Computed values

rev-vdW-DF2 gives atomic carbon adsorbed on ruthenium (10-11) (remark: this method missed its lab check) a formation energy relative to CH4(g) and H2(g) of 0.50 eV.

rev-vdW-DF2 predicts that adsorbed O atom on F-precovered Mo(110), F precoverage 7.1 × 10¹⁴ cm⁻² (in-plane cell area 1.12 nm²) (remark: this method missed its lab check on clean surfaces) has a formation energy relative to H2O(g) and H2(g) of -1.42 eV and a shift in adsorption energy vs. the clean surface (positive if weaker) of 0.40 eV.